Calculated properties

Formula; Symmetry; Functional; Result
tetragonal Y₂Ni₄CuAs₃ (yttrium nickel copper arsenide); P4̄m2; r2SCAN; average volume per atom 15.4 Å3/atom
monoclinic Ce₃Th₂O₉ (cerium thorium oxide); Cm; r2SCAN+U; theoretical Eg (insulating spin channel) 3.67 eV